{"compound": "(111) CaF2", "system": "reaction Ca* + F* + HI(g) → CaI* + HF(g) at a top Ca atom (originally bonded to 7 F), 1.52 nm² surface cell", "method": "HSE06-D3(BJ)//r²SCAN+rVV10", "remark": "not checked against measurements", "reaction energy of the ligand uptake step [eV]": -0.46}
{"compound": "reaction MoI4(g) + 12 SiHCl3(g) → MoSi2(s) + 6 SiCl4(g) + 4 SiCl3I(g) + 6 H2(g)", "method": "ωB97M(2) with measured sublimation enthalpies and rev-vdW-DF2's formation energy of the solid", "remark": "the same calculation in ωB97M-V missed its lab check", "reaction enthalpy at 298 K [eV]": -3.42}